DFT results

zincblende indium monophosphide in F-43m, ruthenium hopping between interstitial positions, path: the lowest for long-range travel, charge 0
functional: hybrid DFT (HSE06)
migration barrier: 0.49 eV

Pt adatom on the terminating Si layer of the I4/mmm Pt2Si(110) slab, ideal bulk truncation, energetically most favorable termination
functional: DFT (PBEsol)
remark: the same calculation in r2SCAN missed its lab check on pure metals' adatoms
migration barrier (along [-110]): 0.05 eV
activation energy of diffusion, formation plus migration (along [-110], stoichiometric crystal at 300 °C): 0.87 eV
migration barrier (across [-110]): 0.32 eV
activation energy of diffusion, formation plus migration (across [-110], stoichiometric crystal at 300 °C): 1.14 eV
migration barrier counted from the lowest metastable state on its path (across [-110]): 0.30 eV

rhodium aluminide in Pm-3m, point defect V_Rh
functional: RPBE
remark: the same calculation in r2SCAN missed its lab check on diffusion in compounds
migration barrier: 3.16 eV
activation energy of diffusion, formation plus migration (stoichiometric crystal at 300 °C): 3.92 eV

w-aluminium nitride, tin hopping between interstitial positions, path: the lowest for long-range travel within one plane, charge 0
functional: hybrid DFT (HSE06)
remark: depends on the cell's size; not checked against measurements
migration barrier: 1.38 eV

theta-TaN in P-6m2, C migration by the interstitial mechanism, path: the lowest for long-range travel
functional: DFT (r2SCAN)
remark: not checked against measurements
migration barrier: 2.66 eV

the Al adatom on Al-terminated L12 Al3Sc(110), ideal cut, lowest-energy termination
functional: RPBE
remark: the same calculation in r2SCAN missed its lab check on pure metals' adatoms
migration barrier (along [001]): 0.88 eV
activation energy of diffusion, formation plus migration (along [001], stoichiometric crystal at 300 °C): 1.06 eV
migration barrier (across [001]): 0.65 eV
activation energy of diffusion, formation plus migration (across [001], stoichiometric crystal at 300 °C): 0.83 eV

dizirconium silicide in I4/mcm, point defect Si_i
functional: DFT (PBEsol)
remark: the same calculation in r2SCAN missed its lab check on diffusion in compounds; a lower path may exist
migration barrier (in the basal plane): 1.40 eV
activation energy of diffusion, formation plus migration (in the basal plane, stoichiometric crystal at 300 °C): 5.29 eV
migration barrier counted from the lowest metastable state on its path (in the basal plane): 1.40 eV

Re2Al in I4/mmm, Re on Al's site paired with one Al vacancy
functional: RPBE
remark: the same calculation in r2SCAN missed its lab check on diffusion in compounds
migration barrier (in the basal plane): 3.13 eV
activation energy of diffusion, formation plus migration (in the basal plane, stoichiometric crystal at 300 °C): 6.86 eV
migration barrier counted from the lowest metastable state on its path (in the basal plane): 2.91 eV
migration barrier (along c): 4.33 eV
activation energy of diffusion, formation plus migration (along c, stoichiometric crystal at 300 °C): 8.07 eV
migration barrier counted from the lowest metastable state on its path (along c): 4.13 eV

Mo2C in Pbcn, Cu migration by the interstitial mechanism, axes a < c < b
functional: PBEsol on r2SCAN geometries
remark: not checked against measurements
migration barrier (along [001]): 1.61 eV
migration barrier (in all three dimensions): 2.32 eV
solution energy at the highest saddle (against bulk Cu): 5.47 eV

RuTi in Pm-3m, copper diffusion by exchange with a vacancy, substituting for Ru, as a complex with a vacant Ru site
functional: RPBE on r2SCAN geometries
remark: not checked against measurements; an upper bound; activation energies built on it missed their lab check
migration barrier (in all three dimensions): 3.72 eV
top of the highest hop in which the guest moves (above the lowest guest-vacancy pair): 3.05 eV

ZrN in Fm-3m, Si migration by the vacancy mechanism, on Zr's site, paired with a vacancy of Zr
functional: RPBE on r2SCAN geometries
remark: not checked against measurements; activation energies built on it missed their lab check
migration barrier (in all three dimensions): 3.70 eV
top of the highest hop in which the guest moves (above the lowest guest-vacancy pair): 1.13 eV

Al3Cu2 in P-3m1, V_Cu-V_Al divacancy
functional: DFT (PBEsol)
remark: the same calculation in r2SCAN missed its lab check on diffusion in compounds; its lowest form is 2 × Cu vacancy plus Cu on Al's site; a lower path may exist
migration barrier (in the basal plane): 0.87 eV
activation energy of diffusion, formation plus migration (in the basal plane, stoichiometric crystal at 300 °C): 1.24 eV
saddle-point energy relative to the unreconstructed defect (in the basal plane): 0.47 eV
migration barrier (along c): 1.02 eV
activation energy of diffusion, formation plus migration (along c, stoichiometric crystal at 300 °C): 1.39 eV
saddle-point energy relative to the unreconstructed defect (along c): 0.62 eV